Calculated properties

r²SCAN predicts that Mn₃Ge₅ (space group P4̄n2) has a max. atomic moment of 2.94 Bohr magnetons, a magnetisation μ_0M of 0.00 T, an absolute spin polarisation at the Fermi level of 2 % and a ferromagnetic stabilization energy relative to the lowest competing magnetic order of -123 meV per magnetic atom.
r²SCAN gives MnCoAl₂ (space group P4/mmm) (remark: the magnetic order is undecided) a max. atomic moment of 2.95 Bohr magnetons, a magnetisation μ_0M of 0.60 T and an absolute spin polarisation at the Fermi level of 11 %.
r²SCAN predicts that Co₄CuC₄ (space group P3̄m1) (remark: the magnetic order is undecided) has a max. atomic moment of 1.95 Bohr magnetons, a magnetisation μ_0M of 0.00 T, an absolute spin polarisation at the Fermi level of 0.00 % and a ferromagnetic stabilization energy relative to the lowest competing magnetic order of 0.0 meV per magnetic atom.
r2SCAN+U+rVV10 predicts that FeRhO2(SO4) (space group C2) has a max. atomic moment of 3.59 Bohr magnetons, a magnetisation μ_0M of 0.00 T and a ferromagnetic stabilization energy relative to the lowest competing magnetic order of -19 meV per magnetic atom.
r²SCAN predicts that Mn₃CoAl₁₀ (space group P6₃/mmc) has a max. atomic moment of 2.48 Bohr magnetons, a magnetisation μ_0M of 0.00 T, an absolute spin polarisation at the Fermi level of 0.00 % and a ferromagnetic stabilization energy relative to the lowest competing magnetic order of -64 meV per magnetic atom.
r²SCAN gives Mn₄Fe₅ (space group I4/mmm) a max. atomic moment of 3.73 Bohr magnetons.
r²SCAN gives Co₂GeS₄ (space group Pnma) (remark: the magnetic order is undecided) a max. atomic moment of 1.43 Bohr magnetons, a magnetisation μ_0M of 0.20 T, an absolute spin polarisation at the Fermi level of 100 % and a ferromagnetic stabilization energy relative to the lowest competing magnetic order of 3 meV per magnetic atom.
r²SCAN gives Y₂Ti₃B₂ (space group P6₃/mmc) a max. atomic moment of 1.02 Bohr magnetons, a magnetisation μ_0M of 0.00 T, an absolute spin polarisation at the Fermi level of 0.00 % and a ferromagnetic stabilization energy relative to the lowest competing magnetic order of -21 meV per magnetic atom.
r2SCAN+U+rVV10 gives CoTa2O7 (space group C222) a max. atomic moment of 0.89 Bohr magnetons, a magnetisation μ_0M of 0.00 T and a ferromagnetic stabilization energy relative to the lowest competing magnetic order of -4 meV per magnetic atom.
r²SCAN predicts that NaFePd₂ (space group P4/mmm) has a max. atomic moment of 3.44 Bohr magnetons, a magnetisation μ_0M of 0.00 T, an absolute spin polarisation at the Fermi level of 0.00 % and a ferromagnetic stabilization energy relative to the lowest competing magnetic order of -29 meV per magnetic atom.
r²SCAN gives ScTcO₄ (space group I4₁md) a max. atomic moment of 1.10 Bohr magnetons, a magnetisation μ_0M of 0.34 T and a ferromagnetic stabilization energy relative to the lowest competing magnetic order of 9 meV per magnetic atom.
r²SCAN predicts that CoTcO3 (space group R32) (remark: the magnetic order is undecided) has a max. atomic moment of 2.50 Bohr magnetons and a magnetisation μ_0M of 0.00 T.
r²SCAN gives Hf₂NbFe (space group Imm2) a max. atomic moment of 2.39 Bohr magnetons, a magnetisation μ_0M of 0.00 T, an absolute spin polarisation at the Fermi level of 0.00 % and a ferromagnetic stabilization energy relative to the lowest competing magnetic order of -16 meV per magnetic atom.
r²SCAN predicts that Y₄MoFe₇Si₈ (space group C2) has a max. atomic moment of 2.64 Bohr magnetons, a magnetisation μ_0M of 0.65 T, an absolute spin polarisation at the Fermi level of 12 % and a ferromagnetic stabilization energy relative to the lowest competing magnetic order of 29 meV per magnetic atom.
r²SCAN predicts that Ba₂Sm₂MnFe₂ScO₁₁ (space group P2₁) (remark: 4f moments left out) has a max. atomic moment of 3.64 Bohr magnetons, a magnetisation μ_0M of 0.00 T and a ferromagnetic stabilization energy relative to the lowest competing magnetic order of -167 meV per magnetic atom.
r2SCAN+rVV10 gives MoTcBr₇ (space group P1̄) a max. atomic moment of 2.12 Bohr magnetons and a magnetisation μ_0M of 0.00 T.
r2SCAN+rVV10 predicts that Mn₂Au₂Te (space group C2/m) has a max. atomic moment of 4.28 Bohr magnetons, a magnetisation μ_0M of 0.00 T, an absolute spin polarisation at the Fermi level of 0.00 % and a ferromagnetic stabilization energy relative to the lowest competing magnetic order of -43 meV per magnetic atom.
r²SCAN gives FeAl₂Ge (space group Pmma) a max. atomic moment of 1.02 Bohr magnetons, a magnetisation μ_0M of 0.00 T and an absolute spin polarisation at the Fermi level of 0.00 %.
r2SCAN+U gives MgFeV₄O₁₂ (space group P2/m) (remark: the magnetic order is undecided) a max. atomic moment of 3.38 Bohr magnetons, a magnetisation μ_0M of 0.00 T and a ferromagnetic stabilization energy relative to the lowest competing magnetic order of 0.0 meV per magnetic atom.
r2SCAN+U predicts that ScCrF₅ (space group Imma) (remark: the magnetic order is undecided) has a max. atomic moment of 3.02 Bohr magnetons, a magnetisation μ_0M of 0.37 T and a ferromagnetic stabilization energy relative to the lowest competing magnetic order of 0.0 meV per magnetic atom.
r²SCAN gives TaFe₃ (space group R3̄m) a max. atomic moment of 2.84 Bohr magnetons, a magnetisation μ_0M of 1.29 T, an absolute spin polarisation at the Fermi level of 25 % and a ferromagnetic stabilization energy relative to the lowest competing magnetic order of 55 meV per magnetic atom.
r²SCAN predicts that MgNi₂Pd₅ (space group P4/mmm) has a max. atomic moment of 1.02 Bohr magnetons, a magnetisation μ_0M of 0.30 T, an absolute spin polarisation at the Fermi level of 60 % and a ferromagnetic stabilization energy relative to the lowest competing magnetic order of 13 meV per magnetic atom.
r2SCAN+U gives NiFe₂SiO₆ (space group P3̄) a max. atomic moment of 3.96 Bohr magnetons, a magnetisation μ_0M of 0.00 T and a ferromagnetic stabilization energy relative to the lowest competing magnetic order of -165 meV per magnetic atom.
r2SCAN+U predicts that Cr₂GeO₅ (space group P1̄) has a max. atomic moment of 2.42 Bohr magnetons, a magnetisation μ_0M of 0.00 T and a ferromagnetic stabilization energy relative to the lowest competing magnetic order of -27 meV per magnetic atom.
r²SCAN predicts that LiMnCuGa (space group F4̄3m) has a max. atomic moment of 3.94 Bohr magnetons, a magnetisation μ_0M of 0.89 T, an absolute spin polarisation at the Fermi level of 52 % and a ferromagnetic stabilization energy relative to the lowest competing magnetic order of 120 meV per magnetic atom.
r²SCAN predicts that Sr₉Mo₇O₂₄ (space group R3̄) has a max. atomic moment of 1.18 Bohr magnetons, a magnetisation μ_0M of 0.09 T, an absolute spin polarisation at the Fermi level of 90 % and a ferromagnetic stabilization energy relative to the lowest competing magnetic order of -18 meV per magnetic atom.
r²SCAN gives VCuSi (space group Pnma) a max. atomic moment of 1.56 Bohr magnetons and a magnetisation μ_0M of 0.54 T.
r²SCAN predicts that Mn4GeSe2 (space group P-3m1) has a max. atomic moment of 4.20 Bohr magnetons, a magnetisation μ_0M of 0.00 T and a ferromagnetic stabilization energy relative to the lowest competing magnetic order of -303 meV per magnetic atom.
r2SCAN+U gives Cu₂FeSc₂RhO₇ (space group R3m) a max. atomic moment of 3.75 Bohr magnetons, a magnetisation μ_0M of 0.00 T and a ferromagnetic stabilization energy relative to the lowest competing magnetic order of -260 meV per magnetic atom.
r2SCAN+rVV10 gives MgFe₃Cu₂Al₄ (space group P4/mmm) a max. atomic moment of 2.14 Bohr magnetons, a magnetisation μ_0M of 0.00 T, an absolute spin polarisation at the Fermi level of 0.00 % and a ferromagnetic stabilization energy relative to the lowest competing magnetic order of -24 meV per magnetic atom.
r2SCAN+U gives FeInHf₂O₆ (space group P2₁/c) a max. atomic moment of 3.29 Bohr magnetons, a magnetisation μ_0M of 0.00 T and a ferromagnetic stabilization energy relative to the lowest competing magnetic order of -69 meV per magnetic atom.
r2SCAN+U predicts that CuCoF₃ (space group P1̄) (remark: the magnetic order is undecided) has a max. atomic moment of 2.63 Bohr magnetons, a magnetisation μ_0M of 0.02 T, an absolute spin polarisation at the Fermi level of 43 % and a ferromagnetic stabilization energy relative to the lowest competing magnetic order of -14 meV per magnetic atom.